Computed values

formula	space group	case	functional	result
hexagonal Ta₂Sr₃O₃S₄	P6₃	-	r²SCAN	density of states within about 0.4 eV of the Fermi energy 0.263 states/eV per atom
ZrSn3S5Te3	P3m1	-	r²SCAN+rVV10	density of states within about 0.4 eV of the Fermi energy 0.221 states/eV per atom
Hf4Fe3Pt	Pmmm	spins ferromagnetic	AM05	density of states within about 0.4 eV of the Fermi energy 0.738 states/eV per atom; spin polarization around the Fermi energy 25.52 %; largest on-site spin moment 0.851 μ_B
Ga2PAs	P-3m1	on the lattice of Al2PAs	EV93	density of states within about 0.4 eV of the Fermi energy 0.323 states/eV per atom
orthorhombic VSi₂C₃	Cmc2₁	Cmc21 ordering, 44% unlike pairs	PBEsol	density of states within about 0.4 eV of the Fermi energy 0.413 states/eV per atom; spin polarization around the Fermi energy 40.50 %; largest on-site spin moment 0.764 μ_B
monoclinic AlNiCoSi₂	Pm	-	r²SCAN	density of states within about 0.4 eV of the Fermi energy 0.213 states/eV per atom; relative energy E_rel (reference: P2/c ordering) 1.949 meV atom⁻¹
orthorhombic NiPt₃MoSi₇	Pmm2	-	optPBE-vdW	density of states within about 0.4 eV of the Fermi energy 0.506 states/eV per atom
orthorhombic CuMnZr₂	Immm	+3% (001) biaxial strain	SG4	density of states within about 0.4 eV of the Fermi energy 0.952 states/eV per atom; total energy per atom referenced to zero strain 17.37 meV atom⁻¹; ⟨σ_∥⟩ (tension positive) 5.969 GPa